Simulation summary

molybdenum in Im-3m, W_Mo-C_i pair, periodic simulation cell of 108 sites by r²SCAN => W–C interatomic distance (most energetically favourable geometry identified) 4.84 Å
ligand redistribution WF6(g) + Ga(CH3)3(g) → W(CH3)F5(g) + Ga(CH3)2F(g) by ωB97X-D3(BJ) => new W–C bond length in the first product 2.11 Å, Mayer bond order of the new W-C bond in the first product 1.09, net atomic charge of W in the first product by Hirshfeld partitioning 0.93 e, newly formed Ga–F bond distance in product 2 1.78 Å, BO_Mayer(Ga–F) of the new bond in product 2 0.93, partial atomic charge of gallium in the second product (Hirshfeld method) 0.59 e